| compound | system | method | V-Cl distance (breaking bond) [Å] | V-Cl Mayer bond order (breaking bond) | Si-H distance (breaking bond) [Å] | Si-H Mayer bond order (breaking bond) | V-H distance (forming bond) [Å] | V-H Mayer bond order (forming bond) |
|---|---|---|---|---|---|---|---|---|
| VOCl₃ + SiH(CH₃)₃ → VH(O)Cl₂ + SiCl(CH₃)₃ ligand-exchange transition state in the gas phase | on the singlet potential energy surface | ωB97X-D3(BJ) | 2.33 | 0.72 | 1.73 | 0.31 | 1.65 | 0.59 |